Computed values

Calculations on the reaction O-H* + Mo(NMe2)4 → O-Mo(NMe2)3* + HNMe2 (Mo(NMe2)4 = tetrakis(dimethylamido)molybdenum) at a full inhibitor layer of (dimethylamino)trimethylsilane (bound by SiMe3(NMe2) + H* → SiC3H9* + C2H7N; 2.8 per nm²) on OH-terminated amorphous SiO2 (4.1 OH nm⁻²) (1.45 nm² cell, gas at 10 Pa) with transition-state theory on r2SCAN+rVV10 (remark: not checked against measurements; from a constrained structure, not a true saddle; one patch of a glass that a learned potential made; the slab has a lower form; with estimated vibrations) yield a log10 of the net rate per site in s⁻¹, ignoring competing reactions (150 °C) of -28.6, a log10 of the net rate per site in s⁻¹, ignoring competing reactions (250 °C) of -24.1 and a log10 of the net rate per site in s⁻¹, ignoring competing reactions (350 °C) of -21.0.
Calculations on the reaction Ru(acac)2(CO)2 → Ru(acac)2(CO)* + CO (Ru(acac)2(CO)2 = bis(acetylacetonato)dicarbonylruthenium) on β-Si3N4(0001) with 6.0 OH and 6.0 NH per nm² (1.50 nm² cell, gas at 10 Pa) with transition-state theory on HSE06-D3(BJ)//r2SCAN+rVV10 (remark: r2SCAN+rVV10 missed its lab check on sticking probabilities; a lower path may exist; the saddle may be that of another motion; the slab has a lower form; with estimated vibrations) yield a log10 of the net rate per site in s⁻¹, ignoring competing reactions (150 °C) of -14.5, a log10 of the net rate per site in s⁻¹, ignoring competing reactions (250 °C) of -12.3, a log10 of the net rate per site in s⁻¹, ignoring competing reactions (350 °C) of -10.7 and a log10 of the net rate per site in s⁻¹, ignoring competing reactions (450 °C) of -9.6.